First-principles data

| Formula | Symmetry | System | Method | Remark | Result |
|---|---|---|---|---|---|
| baddeleyite-type hafnium oxide | - | Na-for-Hf substitution (Na_{Hf}), total magnetization (μB): 1 for q = -2, 0 for q = -3 | HISS | one charge is never the lowest (negative U); the host also self-traps holes; from an extrapolated curve; such barriers missed their lab check, and real ones can be far lower | classical capture barrier from the configuration-coordinate curves (hole capture at charge -3) 0.04 eV |
| HZO (HfZrO₄) | Pc, no. 7 | Zr vacancy (V_{Zr}), total magnetization (μB): 0 for q = 0, 1 for q = -1 | r2SCAN meta-GGA | the same atoms are lower as another defect; a lower electronic state was found; one vibration describes it poorly; from an extrapolated curve; such barriers missed their lab check, and real ones can be far lower | classical capture barrier from the configuration-coordinate curves (electron capture at charge 0) 0.00 eV |
| InGaZnO4 | P2/m | Hg on Ga's site, with its cations ordered, net spin 1 μB at charge 0 and 0 μB at charge -1 | r2SCAN meta-GGA | such barriers missed their lab check, and real ones can be far lower | classical capture barrier from the configuration-coordinate curves (electron capture at charge 0) 0.10 eV |
| α-quartz silica | P3₂21, no. 154 | O vacancy (V_{O}), N↑ − N↓ equivalent to 1 μB at q = +1 and 0 μB at q = 0, higher-lying local minimum at q = 0 | HSE06 hybrid DFT | one charge is never the lowest (negative U); such barriers missed their lab check, and real ones can be far lower | classical capture barrier from the configuration-coordinate curves (electron capture at charge +1) 0.38 eV; Marcus capture barrier (electron capture at charge +1) 0.28 eV; Marcus capture barrier (hole capture at charge 0) 1.88 eV |
| beta-silicon nitride | - | native N interstitial (Nᵢ), N↑ − N↓ equivalent to 1 μB at q = 0 and 0 μB at q = -1, higher-lying local minimum at q = 0 | HISS | from an extrapolated curve; such barriers missed their lab check, and real ones can be far lower | classical capture barrier from the configuration-coordinate curves (hole capture at charge -1) 0.12 eV |
| 4H-SiC | P63mc | Ag on Si's site, on the hexagonal site of Si, net spin 2 μB at charge -1 and 1 μB at charge -2 | HISS | the spin is unsure; from an extrapolated curve; such barriers missed their lab check, and real ones can be far lower | classical capture barrier from the configuration-coordinate curves (electron capture at charge -1) 0.86 eV |
| α-alumina | R3̄c, no. 167 | interstitial Ru atom (Ruᵢ), total magnetization (μB): 1 for q = -1, 0 for q = -2 | HISS | one charge is never the lowest (negative U); such barriers missed their lab check, and real ones can be far lower | classical capture barrier from the configuration-coordinate curves (electron capture at charge -1) 0.01 eV; Marcus capture barrier (electron capture at charge -1) 0.01 eV |
| diamond cubic silicon | Fd3̄m, no. 227 | interstitial vanadium atom, total magnetization (μB): 4 for q = +1, 5 for q = 0 | HISS | the spin is unsure; this level is far from its measurements; such barriers missed their lab check, and real ones can be far lower | classical capture barrier from the configuration-coordinate curves (electron capture at charge +1) 0.00 eV; Marcus capture barrier (electron capture at charge +1) 0.00 eV |
| alpha-gallium nitride | - | As-for-Ga substitution (As_{Ga}), total magnetization (μB): 1 for q = +1, 0 for q = 0 | HISS | one charge is never the lowest (negative U); from an extrapolated curve; such barriers missed their lab check, and real ones can be far lower | classical capture barrier from the configuration-coordinate curves (electron capture at charge +1) 0.00 eV; classical capture barrier from the configuration-coordinate curves (hole capture at charge 0) 0.66 eV |
| cubic indium oxide | - | Cr-for-In substitution (Cr_{In}), indium site having 6 oxygen neighbours, mean distance 2.19 Å, excess of spin-up over spin-down worth 1 μB at charge +2 and 2 μB at charge +1 | HISS | the carrier changes its orbital on the way; such barriers missed their lab check, and real ones can be far lower | classical capture barrier from the configuration-coordinate curves (electron capture at charge +2) 0.36 eV; Marcus capture barrier (electron capture at charge +2) 0.49 eV |
| beta-gallium oxide | - | interstitial N atom (Nᵢ), N↑ − N↓ equivalent to 2 μB at q = +1 and 1 μB at q = 0, higher-lying local minimum at q = +1 | HSE06 hybrid DFT | such barriers missed their lab check, and real ones can be far lower | classical capture barrier from the configuration-coordinate curves (electron capture at charge +1) 0.05 eV; Marcus capture barrier (electron capture at charge +1) 0.07 eV |
| monoclinic ZrO2 | P21/c | Rh on Zr's site, net spin 2 μB at charge +1 and 1 μB at charge 0 | HISS | the carrier changes its orbital on the way; the host also self-traps holes; such barriers missed their lab check, and real ones can be far lower | classical capture barrier from the configuration-coordinate curves (hole capture at charge 0) 0.05 eV; Marcus capture barrier (hole capture at charge 0) 0.02 eV |
| zinc-blende SiGe | - | Nb-for-Si substitution (Nb_{Si}), chemically ordered alloy, total spin moment of 0 μ_B in the +1 charge state and 1 μ_B in the 0 charge state | HSE06 hybrid DFT | one vibration describes it poorly; such barriers missed their lab check, and real ones can be far lower | classical capture barrier from the configuration-coordinate curves (hole capture at charge 0) 0.24 eV; Marcus capture barrier (hole capture at charge 0) 0.03 eV |
| w-aluminum nitride | - | Ge-for-N substitution (Ge_{N}), total magnetization (μB): 1 for q = 0, 0 for q = -1 | HSE06 hybrid DFT | from an extrapolated curve; such barriers missed their lab check, and real ones can be far lower | classical capture barrier from the configuration-coordinate curves (hole capture at charge -1) 1.94 eV |